## In3AlSb2As2 (C2), at 1 GPa
vdW-DF-cx results
calculated E_g^dir: 0.175 eV

## ordered In₀.₃₇₅Al₀.₆₂₅P₀.₇₅As₀.₂₅ (R3m), on the lattice of In3Al5P6Sb2
r2SCAN+rVV10 results
calculated E_g^dir: 1.139 eV